First-principles data

1. trirutile cobalt(II) antimonate: revPBE+D3 (remark: D3 may have made this false; in its own antiferromagnetic order) net magnetization 0.00 μ_B/atom
2. cubic cobaltous oxide in Fm-3m: r²SCAN0 (remark: in its own antiferromagnetic order) net magnetization 0.00 μ_B/atom
3. chromic fluoride in R-3c: optB86b-vdW (remark: in its own antiferromagnetic order) net magnetization 0.00 μ_B/atom
4. chalcopyrite AgFeSe2 in I-42d: vdW-DF-cx (remark: in its own antiferromagnetic order) net magnetization 0.00 μ_B/atom